H<sub>2</sub> on Si-terminated tetragonal MoSi<sub>2</sub>(112) in the presence of preadsorbed fluorine (16.9 × 10¹⁴ atoms/cm²), in-plane cell area 1.24 nm² by r2SCAN+rVV10//rev-vdW-DF2 (remark: the same calculation in rev-vdW-DF2 missed its lab check on clean surfaces; the surface itself rearranges; may include a further rebuilding of the surface) → adsorption energy (negative values indicate binding) -0.08 eV, adsorption energy penalty vs. the clean surface (positive = weaker binding) -0.02 eV
N2H4 adsorbed on hydroxylated hexagonal La2O3(0001), with 10.0 OH per nm², coverage 0.83 per nm², intact by RPBE-D3//r2SCAN+rVV10 (remark: not checked against measurements; distant slab atoms move, so it may depend on the cell's size; one of several forms of this termination; the surface is metastable, as it has a lower form; a bond of the surface opens) → E<sub>ads</sub> (negative for stable adsorption) -0.91 eV
AlH<sub>3</sub> on Al-terminated gamma-TiAl(110) by RPBE//rev-vdW-DF2 (remark: the same calculation in rev-vdW-DF2 missed its lab check) → adsorption energy (negative values indicate binding) -1.58 eV, formation energy using bulk aluminum and the gas-phase H<sub>2</sub> molecule as references -0.28 eV
AlMe2Cl adsorbed on bare β-Ga2O3(010), 0.73 intact molecules per nm² by HSE06-D3//r2SCAN+rVV10 (remark: not checked against measurements; counts from the monomer, though the vapour can be largely dimers; the surface is metastable, as it has a lower form; at best metastable, as a reacted form is lower in r2SCAN+rVV10) → E<sub>ads</sub> (negative for stable adsorption) -3.18 eV
adsorbed SiH<sub>3</sub>I on Si-terminated TaSi<sub>2</sub>(10-12) by rev-vdW-DF2 (remark: this method missed its lab check) → adsorption energy (negative values indicate binding) -0.42 eV, formation energy taking SiH<sub>4</sub>(g), HI(g) and H<sub>2</sub>(g) as reference states -1.07 eV
atomic F adsorbed on hydroxylated α-Al2O3(1-102), with 4.1 terminal OH and 4.1 bridging OH per nm², coverage of 0.82 nm⁻² by HSE06-D3//r2SCAN+rVV10 (remark: not checked against measurements; a bond of the surface opens) → E<sub>ads</sub> (negative for stable adsorption) -2.96 eV, adsorption energy relative to ½ F<sub>2</sub> -2.19 eV
W(NtBu)2(NMe2)2 adsorbed on 4H-SiC(0001), with one OH on each top Si atom, 0.56 intact molecules per nm² by ωB97M-V//r2SCAN+rVV10 (remark: not checked against measurements; an idealized termination) → E<sub>ads</sub> (negative for stable adsorption) -0.91 eV
RuO<sub>2</sub> adsorbate on Ru(10-15) by rev-vdW-DF2 (remark: this method missed its lab check) → adsorption energy (negative values indicate binding) -6.56 eV, formation energy (reference species: Ru(s), H<sub>2</sub>O(g), H<sub>2</sub>(g)) -0.53 eV
Ru(EtCp)2 adsorbed on a free sheet of graphene, coverage 0.77 per nm², intact by rev-vdW-DF2//r2SCAN+rVV10 (remark: not checked against measurements) → E<sub>ads</sub> (negative for stable adsorption) -0.63 eV
C<sub>2</sub>H<sub>6</sub> on unpassivated Cu<sub>2</sub>O(111), 0.81 intact molecules per nm² by RPBE-D3//r2SCAN+rVV10 → E<sub>ads</sub> (negative for stable adsorption) -0.49 eV
HF on the (0001) surface of low quartz, α-SiO<sub>2</sub>, with 9.7 F per nm², 0.70 intact molecules per nm² by ωB97M-V//r2SCAN+rVV10 (remark: not checked against measurements) → E<sub>ads</sub> (negative for stable adsorption) -0.27 eV
SiMe3Cl adsorbed on bare monoclinic ZrO2(-111), 0.75 intact molecules per nm² by rev-vdW-DF2//r2SCAN+rVV10 (remark: not checked against measurements; at best metastable, as a reacted form is lower in r2SCAN+rVV10) → E<sub>ads</sub> (negative for stable adsorption) -0.69 eV